DFT results

We ran hybrid DFT (HSE06) on Li2CdI4 [I-42m] and found that its mass per unit volume is 3.935 g cm⁻³, its mean distance to the closest neighbouring atom is 2.784 Å, its unit cell dimension a is 6.518 Å, its c-axis lattice parameter is 12.59 Å and its average distance from the Li site to its 4 nearest neighbors is 2.779 Å.